{"compound": "HfPbSi2O8", "space_group": "I-4m2", "method": "PET-OMat-S (machine-learned potential)", "volume [Å³ per atom]": 12}